We ran BEEF-vdW on rescaled rev-vdW-DF2 geometries on Mo-substituted Al$_3$Ta(110) (Al-terminated, one Al → Mo, site depth 1.1 Å) (remark: the same calculation in rev-vdW-DF2 missed its lab check on pure metals) and found that its substitutional energy of Mo at the Al site (μ_Mo and μ_Al from the pure solids) is 1.03 eV and its solute segregation energy (zero at the corresponding site 4.0 Å deep, negative where this site is more stable) is -0.33 eV.
We ran ωB97M-V//PBE0-D3(BJ) on the gas-phase reaction WCl6 + NH3 → WCl5(NH2) + HCl (remark: not checked against measurements; the barrier from the reactants' complex may be much higher) and found that its enthalpy of activation at 298 K (one step, relative to separated reactants) is 72.2 kJ/mol, its one-step Gibbs activation energy at 298 K and 1 bar with respect to the free reactants is 113 kJ/mol, its one-step Gibbs activation energy at 500 K and 1 bar with respect to the free reactants is 142 kJ/mol and its one-step Gibbs activation energy at 700 K and 1 bar with respect to the free reactants is 171 kJ/mol.
When a surface Zn atom (bonded to 4 O, and to O of the adsorbate; 1.1 Å below the adsorbate-free surface's top heavy atom) beside intact adsorbed MoO2Cl2 on hydroxyl-terminated wurtzite ZnO(0001) with bridging OH at a surface density of 5.6 nm⁻² (coverage 0.92 per nm²) is calculated with HSE06 ΔSCF on r²SCAN+rVV10 geometries (remark: its lab check passed, but had no case like this; the slab has an unscreened polarization field; partly dissociated, with a bond stretched by over 18%; the slab's own field lowers the top's lines by roughly 0.2 eV against the substrate's; a bond of the surface opens), the ΔBE(Zn 2p3/2) vs. the substrate peak is 0.13 eV.
We ran transition-state theory on optB88-vdW//r²SCAN+rVV10 on the reaction [C2H3O2]* + Ru(cymene)(chd) → [C2H3O2]Ru(cymene)* + chd (Ru(cymene)(chd) = (1,3-cyclohexadiene)(p-cymene)ruthenium) at a full inhibitor layer of acetic acid (bound by AcOH + OH* → C2H3O2* + H2O; 0.7 per nm²) on methylated a-SiO$_2$ slab modeling SiOCH, bearing 2.8 Si-CH$_3$ groups and 1.4 OH groups per nm² (1.45 nm² cell, gas at 10 Pa) (remark: not checked against measurements; from a constrained structure, not a true saddle; one patch of a glass that a learned potential made; the constraint may raise the top; the slab may have a lower form; the true top may be higher; with estimated vibrations) and found that its log10(net TOF / s⁻¹) at 150 °C, without competing reactions is -28.2, its log10(net TOF / s⁻¹) at 250 °C, without competing reactions is -23.4 and its log10(net TOF / s⁻¹) at 350 °C, without competing reactions is -20.2.
When adsorbed Al(CH$_3$)Cl$_2$ on Al-terminated θ-CuAl$_2$(001) is calculated with detailed balance with unit sticking on RPBE//rev-vdW-DF2 (remark: the same calculation in rev-vdW-DF2 missed its lab check on binding energies), the log10(k$_{des}$/s⁻¹) at 200 °C is 7.8, the log10(k$_{des}$/s⁻¹) at 300 °C is 9.4 and the log10(k$_{des}$/s⁻¹) at 400 °C is 10.5.
We ran r²SCAN+rVV10//rev-vdW-DF2 on the bond scission of adsorbed CHCHCHCHCH that gives CHCHCCHCH* and H* on nickel (111) (remark: not checked against measurements) and found that its Δ$_r$E for separately adsorbed species is -0.29 eV.
When the reaction HfCpCl3 → Hf(C5H5)Cl2* + Cl* (HfCpCl3 = trichloro(cyclopentadienyl)hafnium) at a full inhibitor layer of butanethiol (bound by BuSH → C4H9S* + ½ H2; 6.1 per nm²), less one molecule per cell, on bare copper(111) (1.48 nm² cell, gas at 10 Pa) is calculated with transition-state theory on r²SCAN+rVV10 (remark: not checked against measurements; with estimated vibrations), the base-10 logarithm of the Arrhenius A factor for reaction from the adsorbed precursor state in s⁻¹ at 250 °C is 12.7 and the log k (base 10, k in s⁻¹) for the surface reaction from the adsorbed state at 250 °C is -10.9.
We ran transition-state theory on optB88-vdW//r²SCAN+rVV10 on (2,4-dimethylpentadienyl)(ethylcyclopentadienyl)ruthenium adsorbed on a full inhibitor layer of acetylacetone (enol) (bound by Hacac + NH2* → C5H7O2* + NH3; 3.4 per nm²), less one molecule per cell, on amorphous Si3N4 with 4.3 NH2 and 4.3 NH per nm² (1.16 nm² cell, gas at 10 Pa) (remark: not checked against measurements; crowded by its periodic images; one patch of a glass that a learned potential made; the slab has a lower form; with estimated vibrations) and found that its log10 of the equilibrium fractional coverage of the molecular (non-dissociated) precursor state at 250 °C, ignoring its reactions is -4.5.
We ran harmonic transition-state theory on r²SCAN+rVV10//rev-vdW-DF2 on TiCl$_3$(ads) → TiCl$_2$(ads) + Cl(ads) on TiSi(210) (Si termination, b < c < a setting) (remark: the same calculation in rev-vdW-DF2 missed its lab check on barriers) and found that its log10(k$_f$/s⁻¹) at 200 °C is 5.7, its log10(k$_f$/s⁻¹) at 300 °C is 6.9, its log10(k$_f$/s⁻¹) at 400 °C is 7.8 and its log10(k$_{rev}$/s⁻¹) at 300 °C, per site at unit coverages is 10.9.
When the splitting of Bi(SiH$_3$)$_3$⁺ in vacuum into neutral Bi(SiH$_3$)$_2$ and the SiH$_3$ cation is calculated with ωB97M-V//ωB97X-D3(BJ) (remark: not checked against measurements), the 0 K dissociation energy is 2.49 eV.
We ran rev-vdW-DF2 on CH$_2$C(C)CH on the (10$\bar{1}$1) surface of ruthenium and found that its net charge of the adsorbed species by Bader analysis is -0.96 e, its adsorption-induced work function change at a coverage of one adsorbate per 0.93 nm² is -0.42 eV and its upper end of the adsorbate's harmonic vibrational spectrum is 3098 cm^-1.
We ran r²SCAN+rVV10 on a lone Ag adatom at a B-type step edge on the Ag(111) surface and found that its step attachment energy at the ascending step edge, relative to the terrace (negative if bound to the step) is -0.558 eV.
When the reaction Hf(NMe2)4 → Hf(NMe2)3* + NMe2* (Hf(NMe2)4 = tetrakis(dimethylamido)hafnium) on clean, unfunctionalized surface of amorphous HfO$_2$ (1.19 nm² cell, gas at 10 Pa) is calculated with transition-state theory on rev-vdW-DF2//r²SCAN+rVV10 (remark: this method missed its lab check on sticking probabilities; one patch of a glass that a learned potential made; other bonds change too; the adsorbed molecule has a nearly broken bond), the log10(net TOF / s⁻¹) at 150 °C, without competing reactions is 4.1, the log10(net TOF / s⁻¹) at 250 °C, without competing reactions is 4.1, the log10(net TOF / s⁻¹) at 350 °C, without competing reactions is 4.0 and the log10(net TOF / s⁻¹) at 450 °C, without competing reactions is 4.0.
We ran HSE06 on r²SCAN+rVV10 geometries on Al_Zr–V_O complex at the 180° (010) domain wall in orthorhombic Pca2_1 ZrO$_2$ (with the tetragonal pattern kept and the polar layers in register, charge +1, defect at (0, 0, 0) and (-0.25, -0.25, 0.25) of the non-polar parent's cell, 3-fold O site, one defect per 54 Å² of wall) (remark: not checked against measurements; the wall slides freely from some places; uncorrected for its images' field, which can attract the wall) and found that its binding energy of the defect to the domain wall, positive for attraction is 1.039 eV.
When Fe replacing Mg in Al$_2$MgO$_4$ spinel is calculated with HSE06 (remark: this method missed its lab check), the most positive stable charge state is 1 e and the lowest stable charge state is -1 e.
We ran ωB97X-D3(BJ) on gaseous RuMeF3⁻ (quartet, anion of: trifluoro(methyl)ruthenium) and found that its largest ∠F–Ru–F is 173 degrees.
When the first transition state in the aqueous cleavage of the Si-Si bond of Si(AsH2)(SiH3)(OH)-SiH3 (a cluster model of silicon with arsenic) by HF2⁻ (3 further explicit waters, etchant at 1 mol/L, associative path; at this point: Si-F forms) is calculated with ωB97M-V/SMD//B3LYP-D4, the bond order (Wiberg) of the Si–Si linkage to the departing fragment is 0.95, the q$_{IAO}$(central Si) is 0.70 e, the IAO atomic charge on the departing Si atom is 0.38 e and the Wiberg bond index (WBI) for the incipient Si–F bond is 0.15.
When the reactant complex of the gas-phase reaction Hf(CH3O)(MeCp)2(CH3) + HOSiH2OSiH2OH → Hf(OSiH2OSiH2OH)(MeCp)2(CH3) + CH3OH (singlet; second reactant: a molecular model of a pair of neighbouring silanols; surface modeled: silica) is calculated with ωB97M-V//ωB97X-D3(BJ) (remark: not checked against measurements), the H − H(separated reactants) at 298 K is -58.4 kJ/mol.
We ran scalar-relativistic MP2 on an isolated neutral Li–Tl atom pair (lowest electronic state found, relative to the separate atoms) (remark: not checked against measurements; lacks spin-orbit coupling, which matters here) and found that its pair potential V(r) at r = 2.2 Å is 0.004 eV and its pair potential V(r) at r = 2.4 Å is -0.368 eV.
We ran rev-vdW-DF2 on the dissociation of adsorbed Mo(CH$_3$C(CH$_2$)(CH$_3$)N)((CH$_3$)$_3$CN) into Mo((CH$_3$)$_3$CN)* and CH$_3$C(CH$_2$)(CH$_3$)N* on Mo(111) and found that its Mo-N bond length in the transition state (breaking bond) is 3.15 Å, its modulus of the imaginary harmonic frequency of the transition structure on a rigid slab is 86 cm^-1, its net adsorbate charge at the transition state from Bader analysis is -1.98 e and its ΔZPE‡ (forward) is -0.06 eV.
When the reaction PH3(g) + H* → PH2* + H2(g) (exchange with a surface group; the two bonds swap partners) at a surface Si atom on H-terminated Si(110) (1.25 nm² cell) is calculated with rev-vdW-DF2//r²SCAN+rVV10 (remark: not checked against measurements), the activation barrier relative to the adsorbed state is 2.10 eV, the apparent barrier referenced to separated reactants is 1.95 eV, the activation energy of the reverse reaction starting from the adsorbed products is 2.19 eV and the overall activation energy, largest rise from any state to a later one, with desorption included is 2.10 eV.
We ran HISS on interstitial oxygen in low-density amorphous InGaZnO$_4$ (5.24 g/cm³) (at a site where it rests at charge 0 as a peroxide ion, with O bonded to Zn at 2.11 Å, In at 2.21 Å, and O bonded to Ga at 1.90 Å, In at 2.25 Å) (remark: a learned potential made the glass; not checked against measurements, and a related check on crystals missed; one site in one model) and found that its E$_{CBM}$ - E(-2/0) is 1.33 eV and its E(-2/0) - E$_{VBM}$ is 1.89 eV.
We ran r²SCAN on r²SCAN+rVV10 geometries on one He atom in PSG with a cation fraction P/(P + Si) of 1/9 (model Si$_{32}$P$_4$O$_{74}$) (at one cell's bottleneck, in a ring of 9 Si, 1 P and 10 O atoms, centred 2.21 Å from the nearest atom of the undisturbed glass, closest contact He to O 2.41 Å) (remark: not checked against measurements; the glass is a bond-switching model) and found that its permeation barrier (highest point on the lowest-barrier path through the glass, relative to the free gas) is 0.22 eV and its activation energy for diffusion, from the most stable site to the top of the easiest path through the glass is 0.23 eV.
When an O vacancy near the interface of amorphous HfO2 on amorphous InGaZnO4 (6.4 Å into the amorphous InGaZnO4 from interface 1, at a site bonded to 1 Ga + 2 In + 1 Zn) is calculated with HSE06 (remark: one site in one model; shallow levels aren't counted; the defect moves or rebonds away from this site; a lower structure may be missing), the stable defect charge from VBM to CBM of amorphous InGaZnO$_4$ is 2 e.